Computed values

Ni at the Σ3 (110) twist grain boundary in bcc Mo (substituting for Mo, 4.75 solute atoms per nm²) was studied in r2SCAN meta-GGA, where its shortest Ni-Mo distance equals 2.56 Å, its shortest Ni-Ni distance equals 2.73 Å, its Bader charge of the Ni solute equals -0.41 e and its expansion normal to the boundary, relative to the clean one equals -0.17 Å.